Simulation summary

We ran PET-OMAD-S (machine-learned potential) on CsCl-type CaHg (space group Pm-3m) and found that its shear modulus (Hill average) is 22.11 GPa, its Young's modulus (Hill average) is 55.79 GPa, its elastic constant C11 is 60.46 GPa, its elastic constant C12 is 28.28 GPa, its elastic constant C44 is 27.36 GPa and its Poisson's ratio (Hill average) is 0.262.